First-principles data

ilmenite-type ZnGeO3, Hf substituting for Zn (Hf_Zn), 1 in 8 by PBEsol0 → calculated energy gap between occupied and unoccupied states 2.593 eV
rock-salt ThN, (001) slab, 7.7 Å film by r²SCAN → N(E) within ~0.2 eV of E_F 0.343 states/eV per atom
NiPtTa4 (P4/mcc, #124) by r²SCAN → cell volume per atom 16.5 Å³ per atom
Pt3TiSi6 (P3m1, #156), (11-20) slab, 7.6 Å film by GGA-PBEsol → N(E) within ~0.2 eV of E_F 0.473 states/eV per atom
NiLaSi2, (11-20)-oriented film, about 8 Å thick (on the ordered crystal's own axes) by r²SCAN → WF 3.50 eV
Lu3Te2SeH3 (R32) by PBEsol+D3(BJ) → harmonic mean of the directional hole effective masses 0.134 m₀, mixing energy relative to LuTeH and LuSeH in the P-6m2 structure 24.66 meV atom⁻¹
orthorhombic perovskite ZrCaO3, Au substituting for Zr (Au_Zr), 1 in 8 by r²SCAN → net magnetic moment of the simulation cell (spin only) 1 μ_B, max. atomic spin moment m_s 0.396 μ_B
VNbC (P3m1, #156), Ge substituting for C (Ge_C) (next to 6 V), 1 in 12 by SOGGA11 → N(E) within ~0.4 eV of E_F 0.675 states/eV per atom
TiSi2 (P3212), Mg substituting for Si, 1 in 18 by HSE12+SOC → N(E) within ~0.4 eV of E_F 0.326 states/eV per atom
SnAu9 (C2/m, #12), (100) slab, 18.6 Å film by GGA-PBEsol → average nearest-neighbor distance 2.803 angstrom, slab thickness d between the centres of the outermost atoms 17.53 angstrom, minimum nearest-neighbour distance 2.709 angstrom
K4H3F (I4/mmm, #139), neutral H vacancy (V_H) (site 2 of 2), 32-atom cell, from the pure elements by GGA-PBEsol → energy of formation 1.11 eV
Ga2Zn3Ag2 (C2/m, #12), (100) slab, 13.0 Å film by HSE (remark: doubtful: it includes the strain energy of another functional's geometry) → surface energy per unit area 0.88 J m⁻²